First-principles data

cubic Al1 Be1 Os2 (Fm-3m, cubic) was studied in r2SCAN meta-GGA, where its net magnetic moment equals 0.00 μB/atom.
monoclinic Nb1 O5 Ta1 (Cc, monoclinic) was studied in r²SCAN+D4, where its lowest optical vibration equals 95 cm⁻¹, its highest vibration at Γ, with the longitudinal shift equals 983 cm⁻¹, its total width of the hyperbolic ranges equals 723 cm⁻¹ and its lowest polar vibration equals 101 cm⁻¹.
tetragonal As2 Cs1 Ir2 (I4/mmm, tetragonal) was studied in GGA-PBEsol, where its formation energy equals -0.45 eV/atom.
tetragonal Cu1 Ge2 Li2 (I41/amd, tetragonal) was studied in GGA-PBEsol, where its resistivity at 300 K of a square wire 8 nm wide equals 28.3 μΩ cm.
trigonal Br1 Ga1 Se1 (P3m1, trigonal) was studied in HSE06 hybrid DFT, where its computed least direct gap equals 2.61 eV.
Within GGA-PBEsol, TiP-type zirconium monoarsenide is found to have a resistivity at 300 K of a square wire 8 nm wide of 53.5 μΩ cm.
Within r2SCAN meta-GGA, tetragonal Ca2 Mo3 N7 (P-421m, tetragonal) is found to have a density of 4.21 g/cm³, an energy above competing phases of 85 meV/atom, a cohesive energy of 5.30 eV/atom and a states at Fermi level of 0.31 per eV per atom.
cubic Ca4 H12 Rh3 (Im-3m, cubic) was studied in r2SCAN meta-GGA, where its phonon-limited resistivity at 300 K equals 3.8 μΩ cm.
Within r2SCAN meta-GGA, tetragonal Cu1 Sc2 Tc1 (P4/mmm, tetragonal) is found to have a phonon-limited resistivity at 300 K of 17.9 μΩ cm.
Within r2SCAN meta-GGA, tetragonal Cu1 S1 Tl1 (P4/nmm, tetragonal) is found to have a density of 7.79 g/cm³, an energy above competing phases of 22 meV/atom and a cohesive energy of 3.31 eV/atom.
orthorhombic As1 I2 In3 Se2 (Imm2, orthorhombic) was studied in r²SCAN+rVV10, averaged at 300 K, where its mean hole mass equals 0.97 mₑ.
Within r2SCAN meta-GGA, tetragonal Cu1 K1 Sn4 Te5 (I-4, tetragonal) is found to have a formation energy of -0.34 eV/atom.